Computed values

acid–base equilibrium [Ni(NH3)(H2O)5]²⁺ ⇌ H⁺ + [Ni(NH3)(OH)(H2O)4]⁺ in aqueous medium by r2SCAN-D4/SMD//B3LYP-D4 with 12 explicit outer waters (remark: the same calculation in ωB97M-V/SMD missed its lab check; the method's mean absolute error on like measurements is 2.6 log units) -> −log₁₀ Ka (T = 25 °C) 4.9
dissociation of [NbOF3(OH)(H2O)]⁻ into [NbOF3(OH)2]²⁻ and H⁺ in water by ωB97M-V/SMD//B3LYP-D4 with 12 explicit outer waters plus a DLPNO-CCSD(T) correction found without them (remark: the same calculation in ωB97M-V/SMD missed its lab check; the method's mean absolute error on like measurements is 1.9 log units) -> −log₁₀ Ka (T = 25 °C) 7.3
dissociation of [NbOF(OH)3(H2O)]⁻ into [NbOF(OH)4]²⁻ and H⁺ in water by ωB97M-V/SMD//B3LYP-D4 with 12 explicit outer waters (remark: this method missed its lab check; the method's mean absolute error on like measurements is 1.6 log units) -> −log₁₀ Ka (T = 25 °C) 7.4, standard-state reaction Gibbs free energy (25 °C) 42.3 kJ/mol
acid–base equilibrium [Cu(C2H3N3)(H2O)5]²⁺ ⇌ H⁺ + [Cu(C2H2N3)(H2O)5]⁺ in aqueous medium, ligand, in any protonation state: 1,2,4-triazole by ωB97M-V/SMD//B3LYP-D4 with 12 explicit outer waters (remark: this method missed its lab check; the method's mean absolute error on like measurements is 1.6 log units) -> −log₁₀ Ka (T = 25 °C) 4.8, standard-state reaction Gibbs free energy (25 °C) 27.2 kJ/mol